Calculated properties

* second transition state in the aqueous oxidation of the Si-H bond of Si(AsH2)(SiH3)(OH)-H (a cluster model of silicon with arsenic) by HO2⁻, 3 further explicit waters, etchant at 1 mol/L, multistep oxidation; at this point: H-O forms, Si-H breaks and O-O breaks: B3LYP-D4/C-PCM r(Si–H_leaving) 1.575 Å, magnitude of the imaginary frequency ν‡ 645 1/cm
* amorphous Si<sub>30</sub>B<sub>8</sub>O<sub>72</sub> (borosilicate glass, 4 B : 15 Si), reaction B-O + H2O → B-OH + H-O of one molecule with one B-O bond, at one 1.37 Å bond picked as typical, with the attacked B bonded to 3 O, and the leaving O to 1 B and 1 Si at an angle of 130° to the bond: PBE0-D3(BJ) on r²SCAN+rVV10 geometries (remark: barely checked against measurements; the glass is a bond-switching model; other bonds change too; probably about 0.2 eV too low, to judge by coupled cluster on molecules) barrier to reaction from the molecule's energetically most favourable state beside the bond 1.35 eV